Simulation summary

PW91 predicts that a 2D slab of ordered In0.5Ga0.5S (remark: doubtful: it includes the strain energy of another functional's geometry) has a mixing enthalpy ΔH_mix with respect to InS and GaS in the same 2D structure of 7.746 meV per atom. SCAN predicts that a 2D slab of In2GaS3 (remark: doubtful: it includes the strain energy of another functional's geometry) has a mixing enthalpy ΔH_mix with respect to InS and GaS in the same 2D structure of 6.738 meV per atom. PBE+D3(BJ) predicts that a 2D slab of ordered In0.75Ga0.25S (remark: doubtful: the cell and its end members may not have kept one structure) has a mixing enthalpy ΔH_mix with respect to InS and GaS in the same 2D structure of 15.62 meV per atom.